Computed values

Calculations on the (11-20) surface of CoNi2InSb (P-6m2) (8.2 Å film) with SevenNet-0 (machine-learned potential) yield a surface energy γ of 1.04 J/m^2. Calculations on the cubic CuRuZn2(1 1 0) surface (Fm-3m, No. 225) (8.3 Å thick film) with N12 (remark: doubtful: it includes the strain energy of another functional's geometry) yield a surface energy γ of 1.57 J/m^2. With DFT (r2SCAN), we obtain for the (11-20) surface of BaCaAs2 (P-6m2) (11.8 Å film) a surface energy γ of 0.82 J/m^2. Calculations on the trigonal Al2CuHf2Ni3(11-20) surface (P3m1, No. 156) (6.1 Å thick film) with DFT (r2SCAN) yield a surface energy γ of 2.25 J/m^2. Calculations on the (110) surface of MgCu2SiS2Se2 (Fmm2) (11.0 Å film) with r2SCAN+SOC (remark: doubtful: it includes the strain energy of another functional's geometry) yield a surface energy γ of 0.71 J/m^2. Calculations on the orthorhombic As4CuGe3(0 1 0) surface (Pmn21, No. 31) (13.3 Å thick film) with hybrid DFT (HSE06) (remark: doubtful: it includes the strain energy of another functional's geometry) yield a surface energy γ of 0.55 J/m^2. Calculations on the (110) surface of Pt2Pd (I4/mmm) (7.8 Å film) with hybrid DFT (HSE06) (remark: doubtful: it includes the strain energy of another functional's geometry) yield a surface energy γ of 1.82 J/m^2. With DFT (PBEsol), we obtain for the (11-20) surface of La2Rh (R-3m) (6.4 Å film) a surface energy γ of 1.00 J/m^2. With DFT (PBEsol), we obtain for the (11-20) surface of ZrPdSn (P63/mmc) (9.3 Å film) a surface energy γ of 1.51 J/m^2. Calculations on the orthorhombic BeS2Zn(1 0 0) surface (Pna21, No. 33) (6.2 Å thick film) with DFT (LDA) (remark: doubtful: it includes the strain energy of another functional's geometry) yield a surface energy γ of 0.63 J/m^2. With PET-OMat-S (machine-learned potential), we obtain for the cubic NNi6Zn2(1 1 1) surface (Fm-3m, No. 225) (4.2 Å thick film) a surface energy γ of 1.69 J/m^2. Calculations on the rhombohedral PtU(11-20) surface (R-3m, No. 166) (4.3 Å thick film) with hybrid DFT (HSE06) (remark: doubtful: it includes the strain energy of another functional's geometry) yield a surface energy γ of 1.22 J/m^2. Calculations on the tetragonal Ag3Cu2(1 0 1) surface (P4/nmm, No. 129) (8.4 Å thick film) with HSE12 (remark: doubtful: it includes the strain energy of another functional's geometry) yield a surface energy γ of 1.03 J/m^2. With DFT (r2SCAN), we obtain for the tetragonal Rh3Sn(1 0 0) surface (I4/mmm, No. 139) (7.9 Å thick film) a surface energy γ of 1.82 J/m^2. With DFT (r2SCAN), we obtain for the (001) surface of Au2Al (Pnma) (17.7 Å film) a surface energy γ of 1.17 J/m^2. Calculations on the orthorhombic InMgSc3(0 0 1) surface (Cmcm, No. 63) (4.6 Å thick film) with vdW-DF-cx (remark: doubtful: it includes the strain energy of another functional's geometry) yield a surface energy γ of 1.36 J/m^2. With LAK, we obtain for the (11-20) surface of Li2S (P63/mmc) (9.7 Å film) (remark: doubtful: it includes the strain energy of another functional's geometry) a surface energy γ of 0.54 J/m^2. Calculations on the (10-10) surface of SrZn2 (P63/mmc) (5.0 Å film) with DFT (r2SCAN) (remark: doubtful: it includes the strain energy of another functional's geometry) yield a surface energy γ of 0.52 J/m^2. With TM, we obtain for the tetragonal Al4AuPd(1 0 1) surface (P4/mmm, No. 123) (3.4 Å thick film) (remark: doubtful: it includes the strain energy of another functional's geometry) a surface energy γ of 1.20 J/m^2. With DFT (PBEsol), we obtain for the cubic BaPdSn(0 0 1) surface (P213, No. 198) (10.6 Å thick film) a surface energy γ of 0.78 J/m^2. Calculations on the (001) surface of CsTl4I5 (Immm) (12.5 Å film) with PET-OMat-S (machine-learned potential) yield a surface energy γ of 0.10 J/m^2. With hybrid DFT (HSE06), we obtain for the trigonal Br6GeScTl(11-20) surface (P312, No. 149) (14.0 Å thick film) a surface energy γ of 0.10 J/m^2. Calculations on the orthorhombic AgCu5Ni2(1 1 0) surface (Pmm2, No. 25) (4.2 Å thick film) with GAM (remark: doubtful: it includes the strain energy of another functional's geometry) yield a surface energy γ of 1.22 J/m^2. With DFT (r2SCAN), we obtain for the tetragonal AlCo2Si(1 1 0) surface (P4/mmm, No. 123) (11.4 Å thick film) a surface energy γ of 2.07 J/m^2.